DFT results

Within HSE, CsLiZrF6 (P312) is found to have a Debye temperature (elastic) of 212.9 K.
Within mBEEF, intermetallic Mg<sub>2</sub>Ta<sub>2</sub>Ti (I4/mmm) is found to have an average volume per atom of 18.4 Å³/atom.
cadmium aluminum bismuth oxide (Cd<sub>2</sub>AlBiO<sub>6</sub>) (R3) was studied in OFR2, where its electron effective mass equals 0.18 m_0.
intermetallic NbPt<sub>3</sub> (P6<sub>3</sub>/mmc) was studied in rSCAN (remark: doubtful: it includes the strain energy of another functional's geometry), where its formation enthalpy equals -0.67 eV atom⁻¹.
LuTeCl (P4/nmm) was studied in WC, where its orientationally averaged effective hole mass (harmonic average) equals 0.303 m_0.
InSbO<sub>2</sub> (R-3m) was studied in HSE, where its average volume per atom equals 15.8 Å³/atom.
Within r²SCAN, strontium copper lanthanum selenide (SrCuLaSe<sub>3</sub>) (P2<sub>1</sub>/m) is found to have a lowest optical phonon frequency at Γ (imaginary shown as negative) of 43.35 cm-1, an average lattice thermal conductivity at 300 K of 1.061 W m-1 K-1 and an isotropic average of the lattice thermal conductivity tensor at 300 K in the absence of isotopic disorder of 1.066 W m-1 K-1.
In the lab, unstrained ZnAl2O4 (gahnite (spinel), Fd-3m) shows a refractive index of 1.79 (at 589 nm). gahnite (ZnAl<sub>2</sub>O<sub>4</sub>) (-3% biaxial strain in (110), no Poisson relaxation) was studied in r2SCAN+D3(BJ)-ATM, where its lowest optical phonon frequency at Γ (imaginary shown as negative) equals 202.2 cm-1, its mean clamped-ion dielectric constant equals 3.170 and its orientationally averaged refractive index in the long-wavelength limit equals 1.781.
C5Si3 (Amm2) was studied in PET-OMAD-S (machine-learned potential), where its lowest optical phonon frequency at Γ (imaginary shown as negative) equals 154.0 cm-1.
Within r²SCAN, PNO (Cc) (remark: without LO-TO splitting) is found to have an ω<sub>max</sub>(Γ) of 1321 cm-1.
Within optB86b-vdW, intermetallic Ti<sub>2</sub>Al (Cmcm) (remark: doubtful: it includes the strain energy of another functional's geometry) is found to have a formation enthalpy of -0.31 eV atom⁻¹.
Within LDA, Li₂RbF₃ (I4/mmm) is found to have a lowest optical phonon frequency at Γ (imaginary shown as negative) of 121.7 cm-1.